1. Ia-3 Sc2O3(100) on P21 HfZrO4(001) [ferroelectric hafnia (100)]: r2SCAN+rVV10 work of separation 1.86 J/m², shortest distance across 2.08 Å, interface dipole -0.339 eV
2. SnS(100)/CaF2(111): r2SCAN+rVV10 work of separation 0.258 J/m², shortest distance across 2.84 Å, interface dipole 0.127 eV
3. Sr3P4(010)/BaMg2P2(0001): r2SCAN+rVV10 work of separation 0.694 J/m², shortest distance across 2.59 Å, interface dipole -0.415 eV
4. InGaSb2(100) [zincblende (110)]/La2TiO5(001): r2SCAN+rVV10 work of separation 0.748 J/m², shortest distance across 1.88 Å, interface dipole 1.49 eV
5. P42/nmc Zn3P2(100) on Pnma MoO3(100): r2SCAN+rVV10 work of separation 0.696 J/m², shortest distance across 1.96 Å, interface dipole -1.48 eV
6. Mo2N(001)/Ba2CaWO6(110): r2SCAN+rVV10 (remark: this method failed a lab check: work of separation) work of separation 2.89 J/m²
7. Ni3Ge(110)/Sc2O3(110): r2SCAN+rVV10 (remark: this method failed a lab check: work of separation) work of separation 2.38 J/m²
8. TaSb2(20-1)/Sb2Te(0001): r2SCAN+rVV10 work of separation 0.485 J/m², shortest distance across 3.08 Å, contact potential 0.529 eV
9. Mo3Te4(10-11)/Cu(110), fit 4: r2SCAN+rVV10 work of separation 1.52 J/m², shortest distance across 2.39 Å, contact potential 0.651 eV
10. InSb(110)/SrHfO3(001): r2SCAN+rVV10 work of separation 0.778 J/m², shortest distance across 2.16 Å, interface dipole 0.702 eV
11. YN(100)/Ge(100): r2SCAN+rVV10 work of separation 1.08 J/m², shortest distance across 1.97 Å, interface dipole -1.60 eV
12. Fm-3m CdF2(111) on P63mc ZnO(0001)B, fit 2: r2SCAN+rVV10 work of separation 1.31 J/m², shortest distance across 2.13 Å
13. LiPd(10-10)/PaAs2(001): r2SCAN+rVV10 work of separation 2.52 J/m², shortest distance across 2.48 Å, contact potential -0.206 eV
14. Cu(110)/SrO(100), fit 2: r2SCAN+rVV10 (remark: this method failed a lab check: work of separation) work of separation 1.42 J/m²
15. Ti3Al(0001)/TiSi(110): r2SCAN+rVV10 work of separation 3.46 J/m², shortest distance across 2.45 Å, contact potential 0.175 eV
16. tetragonal YSi2(001)/RbLuO2(0001): r2SCAN+rVV10 (remark: this method failed a lab check: work of separation) work of separation 0.399 J/m²
17. Pb(111)/SrMg2Sb2(0001): r2SCAN+rVV10 (remark: this method failed a lab check: work of separation) work of separation 0.656 J/m²
18. I41/amd Sn(101) on Cmcm YSi(010): r2SCAN+rVV10 work of separation 1.65 J/m², shortest distance across 3.10 Å, contact potential 1.72 eV
19. NdRhO3(100)/GdScO3(100): r2SCAN+rVV10 work of separation 3.55 J/m², shortest distance across 2.07 Å, interface dipole -0.0618 eV
20. Ru(0001)/NaN3(01-12): r2SCAN+rVV10 (remark: this method failed a lab check: work of separation) work of separation 0.629 J/m²
21. CaO2(001)/BaSe3(001): r2SCAN+rVV10 work of separation 0.276 J/m², shortest distance across 3.04 Å, interface dipole 0.167 eV
22. NaMgAs(001)/As2O5(100): r2SCAN+rVV10 work of separation 1.47 J/m², shortest distance across 2.08 Å, interface dipole -3.00 eV
23. Al5C3N(0001)/GeSb2Te4(0001): r2SCAN+rVV10 work of separation 0.388 J/m², shortest distance across 3.17 Å, interface dipole -0.566 eV
24. Ru(0001) on TiN(110) (rock salt structure): r2SCAN+rVV10 work of separation 4.17 J/m², work of adhesion (at most twice the metal's surface energy) 4.17 J/m², contact angle 73.4 degrees, spacing 2.00 Å